TiCu2Al3 [P4/mmm, tetragonal] by OFR2 → V/N 14 Å^3/atom